When InAgSeS (space group Cc, no. 9) is calculated with r2SCAN+rVV10, the energy of formation is -0.53 eV per atom.

When a chemically disordered alloy of Ir0.75Ti0.25O2 (space group P4_2/mnm, no. 136) is calculated with r2SCAN (remark: Its Ir was calculated without spin, though such an ion may have a moment. In our three tests the state with spin was the lower, so these values may be a wrong state's), the energy of formation is -1.51 eV per atom.

When a random alloy of YMg0.233Zn0.767 (space group Pm-3m) is calculated with r2SCAN, the energy of formation is -0.31 eV per atom.

We ran r2SCAN on a chemically disordered alloy of Fe0.5Mn0.5B4 (space group Pnnm, no. 58) and found that its energy of formation is -0.16 eV per atom.

When SnAg2Te3 (space group Imm2, no. 44) is calculated with r2SCAN+rVV10, the energy of formation is -0.12 eV per atom.

When a chemically disordered alloy of Bi12Ti0.333Sn0.667O20 (space group I23, no. 197) is calculated with r2SCAN, the energy of formation is -1.38 eV per atom.

When a chemically disordered alloy of Co2Fe0.5V0.5Al (space group Fm-3m, no. 225) is calculated with r2SCAN, the energy of formation is -0.41 eV per atom.

When a chemically disordered alloy of Sr2V0.25Ir0.75O4 (space group I4/mmm, no. 139) is calculated with r2SCAN+U, the energy of formation is -2.47 eV per atom.

When a chemically disordered alloy of Al0.5Sc0.5B2 (space group P6/mmm, no. 191) is calculated with r2SCAN, the energy of formation is -0.47 eV per atom.

We ran r2SCAN+rVV10 on a random alloy of Hg0.933Ru0.067S (space group F-43m) and found that its energy of formation is -0.16 eV per atom.

We ran r2SCAN+rVV10 on ZnPdCaBa (space group R3m, no. 160) and found that its energy of formation is -0.42 eV per atom.

We ran r2SCAN on CrMoY2Si2C (space group Cm, no. 8) and found that its energy of formation is -0.61 eV per atom.